{"formula": "tetragonal ZrH₂", "xc": "PET-OMAD-S (machine-learned potential)", "incompressibility [GPa]": 128, "observed": "bulk modulus = 125 GPa"}
{"formula": "Al₅Ge", "sg": "Cmmm", "xc": "DFT-PBEsol", "incompressibility [GPa]": 78}
{"formula": "ordered Sr₀.₅Ca₀.₅TiN₂", "sg": "P4mm", "xc": "DFT-PBEsol", "incompressibility [GPa]": 137}
{"formula": "ordered PbZnSe₁.₅Te₀.₅", "sg": "Cm", "xc": "PET-OMAD-S (machine-learned potential)", "incompressibility [GPa]": 38}
{"formula": "ordered LiBa₀.₅Ca₀.₅Bi", "sg": "P3̄m1", "xc": "PET-OMat-S (machine-learned potential)", "incompressibility [GPa]": 29}
{"formula": "Ga₂AlPd₃O₆", "sg": "C2/m", "xc": "DFT-PBEsol", "incompressibility [GPa]": 193}
{"formula": "Rb₂IBrF₂", "sg": "Cmcm", "xc": "DFT-PBEsol", "incompressibility [GPa]": 20}
{"formula": "In5Ga2Sb7", "sg": "R3m", "xc": "DFT-PBEsol", "incompressibility [GPa]": 45}